1. NbWS3Se (space group P3m1), neutral Se-on-S antisite (site 1 of 3), 24-atom cell: PBE+D3(BJ) (remark: doubtful) D(E) averaged from about 0.4 eV below to about 0.4 eV above EF 0.393 states/eV per atom
2. YPtGe (space group F-43m): r2SCAN meta-GGA D(E) averaged from about 0.4 eV below to about 0.4 eV above EF 0.878 states/eV per atom
3. dhcp aluminium (space group P6₃/mmc): GGA-PBEsol D(E) averaged from about 0.4 eV below to about 0.4 eV above EF 0.425 states/eV per atom
4. TiMo3S8 (space group P-6m2), neutral Mo vacancy (site 1 of 2), 36-atom cell: GFN1-xTB (tight binding) D(E) averaged from about 0.4 eV below to about 0.4 eV above EF 0.337 states/eV per atom
5. PdIr3Co12 (space group P-6m2): r2SCAN meta-GGA D(E) averaged from about 0.4 eV below to about 0.4 eV above EF 0.821 states/eV per atom, spin polarization ratio near the Fermi energy -49.26 %, largest single-site spin moment (m_max) 2.005 Bohr magnetons
6. gold (Au): r2SCAN+D3(BJ) (remark: doubtful) D(E) averaged from about 0.4 eV below to about 0.4 eV above EF 0.333 states/eV per atom
7. TaNb₃PN₃ (space group Pm): AM05 (remark: doubtful: the average over energy may be far from the value at the Fermi level itself, and can even change the other way) D(E) averaged from about 0.4 eV below to about 0.4 eV above EF 0.159 states/eV per atom
8. GeSi₄C₄Sn (space group P3m1), nitrogen incorporated on the carbon sublattice (N_C) (site 1 of 4), substitution level 1/12: r2SCAN meta-GGA D(E) averaged from about 0.4 eV below to about 0.4 eV above EF 0.172 states/eV per atom
9. LiAlPI (space group R3m): r2SCAN meta-GGA (remark: doubtful: the average over energy may be far from the value at the Fermi level itself, and can even change the other way) D(E) averaged from about 0.4 eV below to about 0.4 eV above EF 0.124 states/eV per atom
10. SrCu₂Ge₂ (space group I4/mmm), neutral vacant copper site (Va_Cu), 25 atoms/cell: DFT-LDA D(E) averaged from about 0.4 eV below to about 0.4 eV above EF 0.364 states/eV per atom
11. lautite (CuAsS) (space group Pnma), neutral interstitial argon (Arᵢ), 24 atoms/cell: GGA-PBEsol D(E) averaged from about 0.4 eV below to about 0.4 eV above EF 0.172 states/eV per atom
12. Ti3Mo3Co7 (space group R3m): GGA-PBEsol D(E) averaged from about 0.4 eV below to about 0.4 eV above EF 1.353 states/eV per atom
13. HfTiSi₂ (space group Pmn2₁), arsenic incorporated on the silicon sublattice (As_Si) (next to 3 Hf, 2 Si and 4 Ti), substitution level 1/16: GGA-PBEsol D(E) averaged from about 0.4 eV below to about 0.4 eV above EF 0.352 states/eV per atom
14. monostrontium ruthenate (SrRuO₃) (space group Cmcm), neutral vacant ruthenium site (Va_Ru), 30 atoms/cell: GGA-PBEsol D(E) averaged from about 0.4 eV below to about 0.4 eV above EF 0.674 states/eV per atom
15. Ta₅NbC₃ (space group P1): rev-vdW-DF2 D(E) averaged from about 0.4 eV below to about 0.4 eV above EF 0.310 states/eV per atom
16. Fe₇Ni (space group Cmmm): GGA-PBEsol D(E) averaged from about 0.4 eV below to about 0.4 eV above EF 1.042 states/eV per atom, spin polarization ratio near the Fermi energy -8.22 %, largest single-site spin moment (m_max) 2.460 Bohr magnetons
17. Ru₃IrO₈ (space group Pmmm), nitrogen incorporated on the oxygen sublattice (N_O) (site 2 of 4), 12.5% N substitution: TPSS D(E) averaged from about 0.4 eV below to about 0.4 eV above EF 0.550 states/eV per atom
18. NbWS₄ (space group P6̄m2), neutral tungsten interstitial (Wᵢ), 24 atoms/cell: PBE+D3(BJ) (remark: doubtful) D(E) averaged from about 0.4 eV below to about 0.4 eV above EF 0.356 states/eV per atom
19. Ta₆SnGe (space group Pm3̄), arsenic incorporated on the germanium sublattice (As_Ge), substitution level 1/4: DFT-LDA (remark: doubtful) D(E) averaged from about 0.4 eV below to about 0.4 eV above EF 0.837 states/eV per atom
20. TiSn₂NbS₈ (space group P3m1), indium incorporated on the tin sublattice (In_Sn) (site 2 of 2), substitution level 1/6: PBE+D3(BJ) D(E) averaged from about 0.4 eV below to about 0.4 eV above EF 0.366 states/eV per atom
21. molybdenum diboride (MoB₂) (space group P6₃/mmc), nitrogen incorporated on the boron sublattice (N_B) (site 2 of 3), substitution level 1/32: GGA-PBE D(E) averaged from about 0.4 eV below to about 0.4 eV above EF 0.352 states/eV per atom
22. NbSi₇C₈ (space group P3m1), gallium incorporated on the silicon sublattice (Ga_Si) (site 6 of 7), 4.76% Ga substitution: DFT-LDA D(E) averaged from about 0.4 eV below to about 0.4 eV above EF 0.127 states/eV per atom
23. PdCrO₂ (space group C2/m), neutral vacant oxygen site (Va_O), 32 atoms/cell: r2SCAN meta-GGA D(E) averaged from about 0.4 eV below to about 0.4 eV above EF 0.181 states/eV per atom, total spin magnetic moment of the cell 0.051 Bohr magnetons, largest single-site spin moment (m_max) 2.257 Bohr magnetons
24. LaPtInSi₂ (space group Pmm2): GGA-PBE D(E) averaged from about 0.4 eV below to about 0.4 eV above EF 0.343 states/eV per atom
25. RuNiAl2 (space group P4mm), Sn substituting for Al (site 4 of 6), 16.7% Sn: GGA-PBEsol D(E) averaged from about 0.4 eV below to about 0.4 eV above EF 0.484 states/eV per atom
26. NiTeSe (space group P3m1), cobalt incorporated on the nickel sublattice (Co_Ni), substitution level 1/9: rSCAN D(E) averaged from about 0.4 eV below to about 0.4 eV above EF 0.433 states/eV per atom
27. ReAl₆ (space group Cmcm): GGA-PBE D(E) averaged from about 0.4 eV below to about 0.4 eV above EF 0.251 states/eV per atom
28. SrPtAs (space group P6₃/mmc), (112̄0) face, 6.5 Å thin film: r2SCAN meta-GGA (remark: doubtful) D(E) averaged from about 0.4 eV below to about 0.4 eV above EF 0.884 states/eV per atom
29. corundum-type dititanium trioxide (space group R3̄c), neutral vacant oxygen site (Va_O), 40 atoms/cell: r2SCAN meta-GGA D(E) averaged from about 0.4 eV below to about 0.4 eV above EF 0.419 states/eV per atom
30. Be₃Cu (space group C2/m), neutral vacant beryllium site (Va_Be) (site 2 of 3), 24 atoms/cell: GGA-PBE D(E) averaged from about 0.4 eV below to about 0.4 eV above EF 0.178 states/eV per atom
31. Si13C3 (space group Pm), Sb substituting for Si (site 11 of 13), 3.85% Sb: GFN1-xTB (tight binding) D(E) averaged from about 0.4 eV below to about 0.4 eV above EF 0.214 states/eV per atom
32. SrCu₄As₂ (space group R3̄m), potassium incorporated on the strontium sublattice (K_Sr), substitution level 1/4: GGA-PBEsol D(E) averaged from about 0.4 eV below to about 0.4 eV above EF 0.240 states/eV per atom